- Bi3AsO7 in C2221: r2SCAN meta-GGA electron effective mass m_n* (density of states) 0.54 m_0, CB effective density of states at 300 K 1e+19 cm^-3, energy of the next conduction band above the lowest one 0.52 eV, hole effective mass 1.5 m_0, hole DOS effective mass 3.0 m_0, effective valence band density of states (300 K) 1.3e+20 cm^-3
- C16H17N3O4 in P-1, #2: r2SCAN+rVV10 electron effective mass m_e* (9° off the b-axis) 3.2 m_0, electron effective mass at 10° from the normal to the bc plane 36 m_0
- BiAg3Se3 in R-3, #148: r2SCAN+rVV10 per-atom electron population of the occupied Ag(4d) states 9.8, VBM-referenced center of mass of the occupied Ag 4d partial DOS -3.77 eV, per-atom electron population of the occupied Bi(6s) states 2.0, VBM-referenced center of mass of the occupied Bi 6s partial DOS -10.48 eV, per-atom electron population of the occupied Bi(6p) states 2.3, per-atom electron population of the occupied Se(4p) states 4.7
- K5CmMo4O16 in P2/m, #10: r2SCAN meta-GGA electron effective mass m_n* (density of states) 4.7 m_0, CB effective density of states at 300 K 2.5e+20 cm^-3, energy of the next same-spin conduction band above the lowest conduction band 0.02 eV, ΔE from CBM to opposite-spin CBM 0.08 eV, hole effective mass 26 m_0, hole DOS effective mass 8.7 m_0
- Ga3AuSc4 in P4/mmm, #123: r2SCAN meta-GGA Drude plasma energy ħΩ_p 3.18 eV, rms electron group velocity at E_F 3.77 ×10⁵ m/s, ρ·λ 19.9 ×10⁻¹⁶ Ω m², ω_p,min 2.04 eV, Drude plasma energy (maximum over directions) 3.62 eV, product of resistivity and electron mean free path along the most favourable axis 15.8 ×10⁻¹⁶ Ω m²
- ZnAs2 in P43212, #96: r2SCAN + spin-orbit coupling magnitude of the valence-band spin splitting 17 meV, conduction band spin-splitting energy 1 meV
- Sc4Ni2PtCu in R-3m: r2SCAN meta-GGA colour parameter L* 68, colour parameter a* 2, b* 7, chroma in the CIE L*a*b* colour space 7
- Pd2Y5As in I4/mcm, #140: r2SCAN meta-GGA Y 4d partial density of states at the Fermi level per eV per Y atom 0.65, Pd 4d partial density of states at the Fermi level per eV per Pd atom 0.095, As 4s partial density of states at the Fermi level per eV per As atom 0.022, As 4p partial density of states at the Fermi level per eV per As atom 0.061
- AuPtAgF6 in P-31c, #163: r2SCAN meta-GGA volumetric mass density 7.72 g/cc
- Bi2Ca3Te6 in R-3m, #166: r2SCAN+rVV10 zz component of the Bi electric-field-gradient tensor in its principal axis system 3.42 ×10²¹ V/m², Bi-site field-gradient asymmetry parameter 0.00, unsigned quadrupole coupling constant (QCC) of Bi 34.9 MHz, highest ν_NQR(Bi) 5.82 MHz
- VMnI6 in C2/m, #12: r2SCAN+U+rVV10 Mn-site μ_spin magnitude (incl. SOC) 4.44 μ_B, V-site μ_spin magnitude (incl. SOC) 2.02 μ_B, total spin magnetization with SOC 6.46 μB per formula unit
- LiCuSnS3 in P21/m: r2SCAN meta-GGA cell volume per atom 19.4 Å^3/atom
- Ni4MgO8 in R-3m, #166: r2SCAN+U dE_g/dP -28.5 meV/GPa, calculated hydrostatic deformation potential of the gap (dE_g/dlnV) 3.42 eV, calculated direct-gap volume deformation potential a_V 3.59 eV, volume scaling exponent of the magnetic moment -0.19, bulk modulus (K) 120 GPa
- Zr2FeS4 in Cm, #8: r2SCAN meta-GGA largest local spin moment inside an integration sphere 2.55 μ_B
- Ti4Sn2N in I4/mmm: r2SCAN meta-GGA colour parameter L* 74, colour parameter a* 0.00, b* -1, chroma in the CIE L*a*b* colour space 1
- Cs2SnTe2Se in C2/m: r2SCAN+rVV10 B_0 11 GPa
- Zn3Nb3C in Fd-3m, #227: r2SCAN meta-GGA unscreened Drude plasma energy 1.72 eV, lowest plasmon energy 16.90 eV, solar absorptance α_s (opaque) 45 %, T_vis of a 10 nm film 22 %, ⟨ε_2^inter⟩ (800–2500 nm) 42
- Zn4Cu4Zr in I4/mmm, #139: r2SCAN meta-GGA per-atom electron population of the occupied Zr(4d) states 3.6, occupied Zr 4d band center relative to the Fermi level -2.21 eV, per-atom electron population of the occupied Cu(3d) states 9.7, occupied Cu 3d band center relative to the Fermi level -3.24 eV, per-atom electron population of the occupied Zn(3d) states 10, occupied Zn 3d band center relative to the Fermi level -7.60 eV
- ordered K0.5Na0.5YCl4 in P2/m, #10: r2SCAN+rVV10 shifted to the HSE06 gap direct absorption onset at α = 1 μm⁻¹ 6.35 eV, calculated absorption edge offset above E_g 0.78 eV, direct absorption onset at α = 10 μm⁻¹ 6.47 eV, optical absorption coefficient for vertical transitions at a wavelength of 589 nm 0.00 per μm, ideal PCE at 0.5 μm absorber thickness (direct transitions only) 0.0 %
- GaCu2Se3 in Imm2, #44: r2SCAN meta-GGA Drude plasma energy ħΩ_p 2.99 eV, rms electron group velocity at E_F 3.81 ×10⁵ m/s, ρ·λ 22.3 ×10⁻¹⁶ Ω m², ω_p,min 2.64 eV, Drude plasma energy (maximum over directions) 3.28 eV, product of resistivity and electron mean free path along the most favourable axis 19.2 ×10⁻¹⁶ Ω m²
- C13H12ClNO3S in P-1, #2: r2SCAN+rVV10 E_hull 279 meV atom⁻¹, cohesive energy of the solid 4.90 eV/atom, volumetric mass density 1.54 g/cc
- CuZn3Al12 in P4/mmm: r2SCAN meta-GGA Al–Al nearest-neighbor distance 2.74 Å, Cu–Al nearest-neighbor distance 2.74 Å, Zn–Al nearest-neighbor distance 2.80 Å
- Sc8P3NSe4 in R-3m, #166: r2SCAN meta-GGA unscreened Drude plasma energy 3.39 eV, lowest bare plasma energy over all polarisations 2.50 eV, lowest plasmon energy 18.19 eV, solar absorptance α_s (opaque) 61 %, T_vis of a 10 nm film 50 %, hyperbolic window width 0.27 eV
- ordered KFeSe0.5S1.5 in P1, #1: r2SCAN+rVV10 magnetic moment 0.00 μB per atom